Computed values

ordered InGa0.5Al0.5Se3(010) slab (C2/c), d_slab = 8.2 Å by HSEsol -> calculated min. direct gap 1.291 eV
AgCd2AlS4 (I-42m), (100) surface, 5.7 Å film by PBEsol -> calculated min. direct gap 1.730 eV
RbNaO(100) slab (P4/nmm), d_slab = 10.1 Å by BLYP+D3(BJ) -> calculated min. direct gap 1.491 eV
SrAgBi(110) slab (F-43m), d_slab = 10.0 Å by HSE06 -> calculated min. direct gap 0.612 eV
ordered Rb0.8K0.2I(100) slab (I4/mmm), d_slab = 10.2 Å by LDA -> calculated min. direct gap 3.174 eV
ordered In0.75Ga0.25P0.75Sb0.25(010) slab (Amm2), d_slab = 12.5 Å by HISS -> calculated min. direct gap 1.010 eV
SrCa5Se6(010) slab (C2/m), d_slab = 18.9 Å by HSE06 -> calculated min. direct gap 2.649 eV
Cs3Cl2Br (P-3m1), (10-10) surface, 8.6 Å film by r²SCAN -> calculated min. direct gap 4.221 eV